Crystal & Symmetry & System & Method & Remark & Result \\
\hline
Pd2AgLi & Fm-3m & at the lattice parameters of Pd2AgCu & PET-OMat-S (machine-learned potential) & without LO-TO splitting & top zone-centre optical mode 323 cm⁻¹ \\
SrRu2GeO6 & P4/mmm & at a pressure of 2 GPa & r2SCAN meta-GGA & doubtful & net magnetic moment μ 0.39 μB per atom \\
NaBiO2 & P4mm & - & DFT (PBE) & doubtful & lattice parameter c 3.922 Å \\
Al8As5Sb3 & Cm & - & PET-OMat-S (machine-learned potential) & - & Voigt–Reuss–Hill shear modulus 34.13 GPa; modulus of elasticity (Hill average) 85.75 GPa \\